Computed values

Calculations on atomic H adsorbed on Si-terminated Mo3Si(110) precovered with 5.9 I per nm² (1.35 nm² cell) with rev-vdW-DF2 yield a shortest bond from adsorbate H to surface Mo of 1.91 Å.